Computed values

thermal Ir ALD process (precursor: 1-ethylcyclopentadienyl-1,3-cyclohexadieneiridium(I), reactant: (CH3)3CNH2, substrate: Ir(111)), doses: 10 Pa for 2 s then 100 Pa for 10 s, with 5 s purges, chd: 1,3-cyclohexadiene
functional: a mean-field microkinetic model on RPBE//rev-vdW-DF2 (worse than guessing on published processes)
remark: this model missed its lab check; the model has no sink for the precursor's carbon, so any that stays limits growth; no growth of Ir, with solid C favoured; that may be false, as this functional puts deposition too far uphill
net Ir growth per cycle at 300 °C: 0.00 atoms/nm²
net Ir growth per cycle at 400 °C: 0.00 atoms/nm²